{"formula": "LiInO2", "sg": "R-3m", "xc": "LDA", "remark": "without LO-TO splitting", "top zone-centre optical mode [1/cm]": 498}
{"formula": "Cu₉Ni", "sg": "No. 187", "case": "-2% uniaxial strain along [11-20]", "xc": "MACE-MPA-0 (machine-learned potential)", "strain energy per atom [meV per atom]": 2.262, "applied uniaxial stress (σ > 0 for tension) [GPa]": -3.200}
{"formula": "YGaP2", "sg": "P-4m2", "xc": "revPBE", "hole effective mass mh* harmonically averaged over directions [m0]": 0.717}
{"formula": "CdMgSSe", "sg": "P3m1", "xc": "revTPSS", "calculated lowest direct bandgap [eV]": 1.876}
{"formula": "WNbSe₄", "sg": "No. 187", "xc": "GGA-PBE", "near-Fermi-level density of states (DOS, window half-width ≈ 0.2 eV) [states/eV per atom]": 0.456}
{"formula": "ZnMg₃O₄", "sg": "No. 221", "case": "-0.5% uniaxial strain along [110]", "xc": "PET-OMat-S (machine-learned potential)", "V/N [Å^3/atom]": 9.8}
{"formula": "SnSi3CGe3", "sg": "Pm", "xc": "GFN1-xTB (tight binding)", "V/N [Å^3/atom]": 20.2}
{"formula": "GaAl₂P₂As", "sg": "No. 156", "case": "-1% uniaxial strain along [11-20]", "xc": "HSE06@PBE", "calculated bandgap [eV]": 1.78}
{"formula": "Ge₅S₃Se₇", "sg": "No. 156", "xc": "optB88-vdW", "V/N [Å^3/atom]": 22.9}
{"formula": "TiZr₃N₄", "sg": "No. 123", "case": "+1.5% biaxial strain in the (001) plane, other dimensions held", "xc": "GGA-PBE", "remark": "without LO-TO splitting", "top zone-centre optical mode [1/cm]": 592}
{"formula": "TiCrC2", "sg": "R-3m", "xc": "r²SCAN", "near-Fermi-level density of states (DOS, window half-width ≈ 0.2 eV) [states/eV per atom]": 0.431, "mean Fermi speed [10⁵ m/s]": 3.165}
{"formula": "ZnCdTe₂", "sg": "No. 25", "xc": "GGA-PBE", "hole effective mass mh* harmonically averaged over directions [m0]": 0.154}